Relaxed structures from a DFT study of the reaction Ir(EtCp)(CO)2* → Ir(cyclo[C(CHCH3)CHCHCHCH])(CO)2* + H* on Ir(111) precovered with 5.6 NH per nm²

They can include metastable forms and reference structures, such as a clean host or a free molecule. Learned potentials proposed many of the starting structures, and made any amorphous part.

A slab (H9Ir150N9), relaxed in rev-vdW-DF2 with the first 100 atoms held:
168
Lattice="13.643 0 0 -6.8215 11.8152 0 0 0 30" pbc="T T F"
Ir 1.364 0.788 6
Ir 4.093 0.788 6
Ir 6.821 0.788 6
Ir 9.55 0.788 6
Ir 12.279 0.788 6
Ir 0 3.151 6
Ir 2.729 3.151 6
Ir 5.457 3.151 6
Ir 8.186 3.151 6
Ir 10.914 3.151 6
Ir -1.364 5.514 6
Ir 1.364 5.514 6
Ir 4.093 5.514 6
Ir 6.822 5.514 6
Ir 9.55 5.514 6
Ir -2.729 7.877 6
Ir 0 7.877 6
Ir 2.729 7.877 6
Ir 5.457 7.877 6
Ir 8.186 7.877 6
Ir -4.093 10.24 6
Ir -1.364 10.24 6
Ir 1.364 10.24 6
Ir 4.093 10.24 6
Ir 6.822 10.24 6
Ir 0 0 8.228
Ir 2.729 0 8.228
Ir 5.457 0 8.228
Ir 8.186 0 8.228
Ir 10.914 0 8.228
Ir -1.364 2.363 8.228
Ir 1.364 2.363 8.228
Ir 4.093 2.363 8.228
Ir 6.822 2.363 8.228
Ir 9.55 2.363 8.228
Ir -2.729 4.726 8.228
Ir 0 4.726 8.228
Ir 2.729 4.726 8.228
Ir 5.457 4.726 8.228
Ir 8.186 4.726 8.228
Ir -4.093 7.089 8.228
Ir -1.364 7.089 8.228
Ir 1.364 7.089 8.228
Ir 4.093 7.089 8.228
Ir 6.821 7.089 8.228
Ir -5.457 9.452 8.228
Ir -2.729 9.452 8.228
Ir 0 9.452 8.228
Ir 2.729 9.452 8.228
Ir 5.457 9.452 8.228
Ir 0 1.575 10.456
Ir 2.729 1.575 10.456
Ir 5.457 1.575 10.456
Ir 8.186 1.575 10.456
Ir 10.914 1.575 10.456
Ir -1.364 3.938 10.456
Ir 1.364 3.938 10.456
Ir 4.093 3.938 10.456
Ir 6.822 3.938 10.456
Ir 9.55 3.938 10.456
Ir -2.729 6.301 10.456
Ir 0 6.301 10.456
Ir 2.729 6.301 10.456
Ir 5.457 6.301 10.456
Ir 8.186 6.301 10.456
Ir -4.093 8.665 10.456
Ir -1.364 8.665 10.456
Ir 1.364 8.665 10.456
Ir 4.093 8.665 10.456
Ir 6.821 8.665 10.456
Ir -5.457 11.027 10.456
Ir -2.729 11.027 10.456
Ir 0 11.027 10.456
Ir 2.729 11.027 10.456
Ir 5.457 11.027 10.456
Ir 1.364 0.788 12.684
Ir 4.093 0.788 12.684
Ir 6.821 0.788 12.684
Ir 9.55 0.788 12.684
Ir 12.279 0.788 12.684
Ir 0 3.151 12.684
Ir 2.729 3.151 12.684
Ir 5.457 3.151 12.684
Ir 8.186 3.151 12.684
Ir 10.914 3.151 12.684
Ir -1.364 5.514 12.684
Ir 1.364 5.514 12.684
Ir 4.093 5.514 12.684
Ir 6.822 5.514 12.684
Ir 9.55 5.514 12.684
Ir -2.729 7.877 12.684
Ir 0 7.877 12.684
Ir 2.729 7.877 12.684
Ir 5.457 7.877 12.684
Ir 8.186 7.877 12.684
Ir -4.093 10.24 12.684
Ir -1.364 10.24 12.684
Ir 1.364 10.24 12.684
Ir 4.093 10.24 12.684
Ir 6.822 10.24 12.684
Ir 2.732 0.016 14.905
Ir 8.188 -0.001 14.879
Ir 13.633 0.009 14.925
Ir 1.362 2.371 14.909
Ir 4.087 2.366 14.947
Ir 6.828 2.358 14.904
Ir 9.543 2.356 14.903
Ir 12.28 2.353 14.925
Ir -2.721 4.715 14.898
Ir 0.005 4.724 14.912
Ir 2.721 4.724 14.909
Ir 5.445 4.715 14.905
Ir 8.187 4.725 14.879
Ir -4.091 7.088 14.876
Ir -1.351 7.087 14.898
Ir 1.373 7.093 14.924
Ir 4.079 7.093 14.926
Ir 6.808 7.099 14.903
Ir -2.727 9.452 14.88
Ir 0.003 9.462 14.903
Ir 2.738 9.459 14.92
Ir 5.451 9.455 14.851
Ir 8.17 9.459 14.904
Ir -1.356 11.812 14.904
Ir 4.091 11.804 14.921
Ir 5.472 1.567 17.093
Ir 10.896 1.578 17.098
Ir -1.459 3.945 17.13
Ir 6.888 3.97 17.071
Ir 9.548 4.006 17.07
Ir -2.714 6.293 17.068
Ir 5.526 6.291 17.107
Ir 8.193 6.306 17.062
Ir -0.051 6.379 17.128
Ir -1.424 8.633 17.07
Ir 6.883 8.629 17.148
Ir -4.093 8.655 17.062
Ir 1.352 8.679 17.098
Ir 4.132 8.673 17.123
Ir -5.415 10.974 17.106
Ir -2.723 10.954 17.07
Ir 5.469 10.989 17.123
Ir 2.802 1.494 17.25
Ir 4.199 3.916 17.249
Ir -0.088 1.518 17.265
Ir 8.184 1.659 17.301
Ir 2.733 6.407 17.265
Ir -0.074 10.987 17.301
Ir 2.757 11.01 17.281
Ir 1.333 3.957 17.412
N 1.359 0.657 18.419
N 4.203 5.584 18.417
N 5.51 9.422 18.404
N 6.723 0.845 18.465
N 9.639 0.853 18.462
N -0.21 3.142 18.466
N 2.846 3.083 18.466
N 1.268 5.699 18.468
N 1.352 10.13 18.462
H 1.375 0.637 19.443
H 4.228 5.581 19.442
H 5.535 9.408 19.427
H 6.687 0.865 19.49
H 9.671 0.875 19.486
H 2.908 3.048 19.49
H -0.272 3.137 19.49
H 1.238 5.757 19.492
H 1.349 10.091 19.487
